Calculated properties

* gaseous Hf(SH), name: (sulfanyl)hafnium: PBE0-D3(BJ)//ωB97X-D3(BJ) (remark: not checked against measurements; the neutral has a lower form) vertical ionisation energy (VIE) 6.72 eV, AIE 6.63 eV, vertical first electron affinity 0.66 eV, adiabatic electron affinity (AEA) for forming the rearranged anion 2.71 eV
* Zr-doped monoclinic HfO2 (space group P21/c), 50% of cation sites, with the dopants filling adjacent cation planes one after another normal to the b axis of the polar phase, fully relaxed Hf16Zr16O64 supercell: r²SCAN+rVV10 mean Z* of Zr 5.24 e, mean Z* of Hf 5.20 e, mean Z* of O -2.61 e
* S_Co defect 4.3 Å beneath the Co/Si-terminated (100) surface of CoSi, structural relaxation displaces sulfur from the site: r²SCAN+rVV10 on rescaled rev-vdW-DF2 geometries (remark: the same calculation in rev-vdW-DF2 missed its lab check on pure metals; the slab may have a lower magnetic state; the clean slab may be magnetic) substitutional formation energy (S from H2S(g) − H2(g), Co to ferromagnetic solid Co) 4.74 eV
* the gas-phase reaction ZnCl(NiPr2) → ZnCl(NHiPr) + propene: transition-state theory on PBE0-D3(BJ) (remark: not checked against measurements) log10[k∞(200 °C)/s⁻¹] -15.8, log10[k∞(300 °C)/s⁻¹] -10.7, log10[k∞(400 °C)/s⁻¹] -7.2
* aqueous Ge-Si scission with HF2⁻ as the etching species (GeH(GeH3)(SiH3)-SiH3 cluster for SiGe), 1 M etchant, +3 explicit H2O, direct reaction, no adduct formed: ωB97M-V/SMD//B3LYP-D4 (remark: this method missed its lab check; ωB97M-V's barriers for Ge and SiGe are far above those from measured etch rates) gas-phase electronic term ΔE‡_gas of the Gibbs energy of activation at 25 °C 81.2 kJ mol⁻¹, continuum solvation term of the activation Gibbs energy ΔG‡ at 25 °C 44.6 kJ mol⁻¹, ZPE contribution to ΔG‡ at 25 °C -8.0 kJ mol⁻¹, thermal enthalpy term in the activation free energy at 25 °C 5.2 kJ mol⁻¹, activation entropy term −TΔS‡ at 25 °C 44.3 kJ mol⁻¹
* Si3Ge (P-4m2) with P on 2.08% of the Ge sites (2.5×10²⁰ cm⁻³), ordered alloy, periodic array of neutral dopants, at the undoped r2SCAN lattice, no spin-orbit coupling: r2SCAN (remark: the same calculation in HSE06 missed its lab check) rigid-band conductivity effective mass of the pure host at the same free-electron density 0.435 m_e, unscreened plasma frequency ħω_p (rigid-band model of the undoped host, same electron density) 0.892 eV
* stepped Rh(100) with a close-packed step and a single Rh adatom: transition-state theory on r²SCAN+rVV10 with PBEsol's prefactor (remark: this method missed its lab check on barriers; the program warned about an electronic state; the slab's magnetism may be an artefact) rate constant k(25 °C) per path for terrace hops 0.00010 s⁻¹, rate constant k(100 °C) per path for terrace hops 0.20 s⁻¹, rate constant k(250 °C) per path for terrace hops 1200 s⁻¹, rate constant k(400 °C) per path for terrace hops 140000 s⁻¹
* reactant complex of the gas-phase reaction Ru(tmm)(CO)2 + SiH3NHSiH3 → RuH(N(SiH3)2)(tmm)(CO)2, singlet; second reactant: a molecular model of an imide bridge; surface modeled: silicon nitride; tmm: trimethylenemethane: r²SCAN-D4//ωB97X-D3(BJ) (remark: not checked against measurements) enthalpy minus the summed enthalpies of the isolated reactants, all at 298 K -116.7 kJ mol⁻¹
* zincblende AlP in F-43m, Mo-on-Al substitution (Mo_Al): r²SCAN with HSE06 band edges zero-phonon line energy E_ZPL for capture of a hole by the defect with charge 0 1.62 eV, lattice relaxation energy for hole capture by the 0 charge state 0.24 eV, mean phonon energy ħω for hole capture at q = 0 41 meV, lower limit of the Huang-Rhys parameter for hole capture at q = 0 6.0, classical barrier height Eb for nonradiative h⁺ capture at q = 0 1.92 eV, emission linewidth at 300 K for hole capture by the 0 charge state 0.29 eV
* In-Ga-O in the amorphous phase (In:Ga at. ratio 1:2), O atom (bonded to 3 In and 1 Ga; 2.86 Å from the defect) at an O vacancy holding one H (charge -1; as H on metal; the missing O was bonded to 2 In and 1 Ga; nearest metals Ga at 1.5 Å, In at 2.0 Å, In at 2.4 Å, Ga at 3.0 Å and Ga at 3.4 Å): r2SCAN (remark: such values missed their lab check; a learned potential made the glass; metals trap two of the electrons, and in HSE06 such forms are almost never as stable as charge +1) C_Q(¹⁷O) 1.87 MHz, asymmetry parameter of the nuclear quadrupole interaction 0.46
* stack of two identically oriented SnS2 monolayers in the AbC BcA arrangement, stacking listed bottom to top, anions in uppercase: optB86b-vdW (remark: not checked against measurements) ω_shear (rigid layers) 16.7 cm⁻¹, ω_LBM (rigid layers) 31.9 cm⁻¹
* Si(100)-(2×1):Cl with one Cl per dimer atom, etch step (*Si)2(*SiCl)Si• + CHF3(g) → (*Si)2(*SiCl)SiF + CHF2(g) (the dangling bond taking F from CHF3), 1.18 nm² supercell: r²SCAN+rVV10 (remark: this method missed its lab check on barriers; semilocal DFT tends to lower or remove radicals' barriers) E(TS) − E(adsorbed reactants) 0.91 eV, ΔETS vs. isolated reactants 0.71 eV, backward activation energy Ea,b (adsorbed products as reference) 1.18 eV, overall barrier height (greatest energy of any state above any preceding one, desorption steps included) 0.91 eV
* Ga-Zn-O in the amorphous phase (Ga:Zn at. ratio 1:2), O atom (bonded to 1 Ga and 2 Zn; to 1 Ga and 3 Zn without the defect; 3.16 Å from the defect) at interstitial H (charge -1; as a hydroxyl; nearest metals Ga at 2.3 Å, Zn at 2.3 Å, Zn at 2.4 Å, Zn at 2.6 Å and Zn at 2.7 Å): r2SCAN (remark: such values missed their lab check; a learned potential made the glass; metals trap two of the electrons, and in HSE06 such forms are almost never as stable as charge +1; includes a lasting rearrangement of the glass) C_Q(¹⁷O) 5.37 MHz, asymmetry parameter of the nuclear quadrupole interaction 0.54
* I adatom on Si-terminated Mo3Si(110): RPBE//rev-vdW-DF2 (remark: the same calculation in rev-vdW-DF2 missed its lab check on binding energies) harmonic-oscillator adsorption free energy at 10 Pa, 200 °C -1.04 eV, harmonic-oscillator adsorption free energy at 10 Pa, 300 °C -0.84 eV, harmonic-oscillator adsorption free energy at 10 Pa, 400 °C -0.64 eV
* V_Si near SiO2/4H-SiC on the polar (0001) and (000-1) faces, z = 5.8 Å on the 4H-SiC side of interface 1 (Si-face (0001) 4H-SiC against SiO2), bonded to 4 C atoms: HSE06 (remark: one site in one model) spin-only total magnetic moment of the supercell, charge state -3 1 Bohr magnetons, minimum C–C distance across the vacancy (q = -3) 3.12 angstrom, largest atomic Hirshfeld spin population, on C, charge state -3 0.54 Bohr magnetons
* adsorbate-free Mo(110) surface, ordered monolayer of the alkyne C8H6 (R-C≡CH → RCC* + ½ H2, R = phenyl), 2-molecule cell, 4.77 molecules/nm²: BEEF-vdW on rev-vdW-DF2 geometries (remark: this kind of calculation missed its lab check; such changes were mostly too negative) change in work function after coating (Δφ) -0.61 eV
* layer of C adatoms on the (111) surface of NiSi with mixed Ni-Si termination, 1.16 nm² surface supercell: rev-vdW-DF2 (remark: not checked against measurements; the surface itself rearranges; at best metastable in rev-vdW-DF2; lies above a mixture of thinner and denser layers in rev-vdW-DF2) average formation energy per adsorbed species at 12.1 per square nanometre, relative to CH4 and H2 in the gas phase 2.38 eV
* amorphous HfO2 surface with an OH density of 6.7 nm⁻², reaction O-H* + HfCl4 → O-HfCl3* + HCl at a full inhibitor layer of ethanethiol (bound by EtSH + OH* → C2H5S* + H2O; 3.3 per nm²), 1.19 nm² supercell, gas pressure 10 Pa: transition-state theory on HSE06-D3(BJ)//r²SCAN+rVV10 (remark: not checked against measurements; from a constrained structure, not a true saddle; one patch of a glass that a learned potential made; with estimated vibrations) Arrhenius activation energy at 250 °C, relative to the adsorbed state 0.70 eV, base-10 logarithm of the unimolecular rate constant from the adsorbed state in s⁻¹ at 250 °C 6.4, log10 of the reaction probability at 250 °C 0.0
* dissociation of an isolated ZrCl2(OH) molecule into ZrCl(OH) and Cl⁻ upon capture of a free electron: B2GP-PLYP-D3(BJ)//ωB97X-D3(BJ) (remark: not checked against measurements; a ground state's spin is unsure) reaction threshold energy from thermochemistry at 0 K 1.87 eV
* amorphous In-Ga-Zn oxide (In:Ga:Zn = 4:1:1), In atom (bonded to 6 O at 2.07 to 2.39 Å), defect-free, quenched sample 1: r2SCAN (remark: such values missed their lab check, which had only other elements; a learned potential made the glass; the sign means little, as η is near 1) QCC C_Q for In-115 184 MHz, asymmetry parameter of the nuclear quadrupole interaction 0.99
* a-Ga2O3, O atom (bonded to 3 Ga; 3.44 Å from the defect) at an O vacancy (charge +2; the missing O was bonded to 3 Ga; nearest metals Ga at 2.1 Å, Ga at 2.1 Å, Ga at 2.3 Å, Ga at 2.7 Å and Ga at 3.1 Å): r2SCAN (remark: not checked against measurements; a learned potential made the glass; without the cell's charged background, about 0.2 eV higher per unit of positive charge; with the core hole its sign may differ) O 1s BE shift (initial state only) vs. mean O BE of the defect-free film 0.29 eV, change in the atom's initial-state O 1s binding energy on introducing the defect -0.09 eV
* Ti5Si3 in P63/mcm, Au migration by the interstitial mechanism: RPBE on r²SCAN geometries (remark: not checked against measurements) diffusion barrier along [001] 0.56 eV, upper limit on the migration energy for diffusion in all three dimensions 3.41 eV, transition-state solution energy of Au, highest saddle, vs. elemental bulk Au 1.79 eV, relative energy of the true interstitial configuration, referenced to the most stable configuration with the atom on a host site 0.48 eV, interstitial migration energy Em along a path that never takes a substitutional site 0.08 eV
* Si_ad on Si-terminated Ta2Si(211) (CuAl2 type), most stable rearrangement of the surface atoms found with 1×1 periodicity: r2SCAN (remark: this method missed its lab check on pure metals' adatoms; this form of the face wouldn't be stable in equilibrium) diffusion barrier Em along [-111] 1.08 eV
* BaCu in P63/mmc, r2SCAN structure: HSE06 (remark: without dispersion, so weakly bound layers or chains may lie too far apart) vF (Fermi-surface average) 5.84 ×10⁵ m/s
* gaseous Sn(OMe), name: methoxotin: binary-encounter-Bethe (BEB) theory on Hartree-Fock orbitals with an ωB97M-V threshold (remark: not checked against measurements) maximum total ionisation cross section by electron impact 8.79 Å², peak position of the electron-impact ionization cross section 64 eV
* the gas-phase dissociative electron attachment e⁻ + SiCl2(OtBu) → SiCl2⁻ + OtBu: PBE0-D3(BJ)//ωB97X-D3(BJ) (remark: not checked against measurements) reaction threshold energy from thermochemistry at 0 K 1.83 eV
* [Hg(NH3)2(H2O)3]²⁺ dissolved in water, trigonal-bipyramidal geometry, singlet state: ωB97M-V/SMD//B3LYP-D4 with no outer waters Wiberg bond index between Hg and coordinated ammonia 0.39, Wiberg bond index for Hg–O(aqua) 0.03
* In-Ga-O in the amorphous phase (In:Ga at. ratio 3:1), In atom (bonded to 6 O; 3.84 Å from the defect) at an O vacancy (charge 0; the missing O was bonded to 1 In and 2 Ga; nearest metals Ga at 1.6 Å, Ga at 1.9 Å, In at 2.0 Å, Ga at 3.2 Å and In at 3.2 Å): LAK on r²SCAN geometries (remark: such values missed their lab check, which had only other elements; a learned potential made the glass) QCC C_Q for In-115 -186 MHz
* amorphous Al2O3 surface with an OH density of 7.2 nm⁻², reaction C3H9Si* + H2 → C3H10Si + H* at a full inhibitor layer of (dimethylamino)trimethylsilane (bound by SiMe3(NMe2) + H* → SiC3H9* + C2H7N; 2.7 per nm²), 1.11 nm² surface unit cell: optB88-vdW//r²SCAN+rVV10 (remark: r2SCAN+rVV10 missed its lab check on layers' densities and losses; one patch of a glass that a learned potential made; the slab has a lower form) ETS − EIS, with the adsorbed state as initial state (IS) 2.48 eV, saddle-point energy relative to the isolated reactants 2.31 eV, E(adsorbed products) − E(separated reactants) 1.09 eV, reaction energy to the fully separated products, referenced to the separated reactants 1.76 eV, energy of the separated products relative to the separated reactants, with surface annealing 1.59 eV, desorption energy of the gaseous by-product 0.67 eV
* wurtzite-type ZnO with magnesium on 25% of the cation sites, filling adjoining basal planes sequentially, no applied stress, Zn36Mg12O48 supercell, polarization reversed uniformly by way of the layered hexagonal phase: LDA (remark: not checked against measurements) polarization switching barrier 71.1 meV per formula unit, ΔE between final and initial polarization states, E_final − E_initial, with dopants kept on their original sites 0.0 meV per formula unit
* c-[C(C(C)(CH3))CHCC(C)CHCH]* + O* → c-[C(C(C)(CH2))CHCC(C)CHCH]* + OH* on Ru(10-11): harmonic transition-state theory on r²SCAN+rVV10//rev-vdW-DF2 (remark: the same calculation in rev-vdW-DF2 missed its lab check on barriers) common logarithm of the rate constant of the forward reaction in s⁻¹ per site, at 200 °C and unit coverages -4.0, common logarithm of the rate constant of the forward reaction in s⁻¹ per site, at 300 °C and unit coverages -1.1, common logarithm of the rate constant of the forward reaction in s⁻¹ per site, at 400 °C and unit coverages 1.0, log10(k_rev/s⁻¹) at 300 °C, per site at unit coverages 3.3
* dissociation step *Ni(PF3)4 → *Ni(PF3)3 + *PF3 on the (110) facet of NiAl terminated by both Al and Ni: r²SCAN+rVV10//rev-vdW-DF2 (remark: this method puts whole depositions too far uphill) energy of reaction with all species adsorbed separately -1.48 eV